Simulation summary

Ge on the Sb site in monoclinic Li1 Sb1 Se2 (P2_1/m, #11) (25% Ge-doped) was studied in HSE06 (remark: doubtful: a missing or small moment may come from starting with too little spin, or none), where its net spin moment of the cell equals 0.000 μB and its largest spin moment on one atom equals 0.000 μB.
A (1 0 0) slab of tetragonal Ni2 Sc2 Sn1 (P4/mbm, #127) (d_slab = 10.5 Å) was studied in PBE (remark: doubtful: it includes the strain energy of another functional's geometry), where its surface energy equals 1.40 J/m².